Formula; Symmetry; Case; Method; Result; observed
SrTiO3; Amm2; -3% uniaxial strain along [001]; DFT (PBEsol); theoretical minimum direct energy gap 2.016 eV; unstrained SrTiO3 (cubic perovskite, Pm-3m): smallest direct gap = 3.75 eV (Γ-Γ)
BN; P-6m2; -; MS2; "DOS within ~0.2 eV of E_F 0.198 states/eV per atom; average v_F 9.115 10⁵ m/s; energy relative to wurtzite 2681 meV per atom"; -
FeSi-type RuSi; P2₁3, cubic; (001) in-plane biaxial strain of -2.25%, no out-of-plane cell relaxation; MACE-MPA-0 (machine-learned potential); "strain energy per atom 21.79 meV per atom; mean in-plane stress σ_∥ (positive = tensile) -13.00 GPa"; -
tetragonal BaTiO₃; P4mm, tetragonal; +1% [001] uniaxial strain; GW (G0W0 from PBEsol); theoretical band-gap energy 3.4 eV; unstrained BaTiO3 (tetragonal, P4mm): band gap = 3.2 eV (approximate)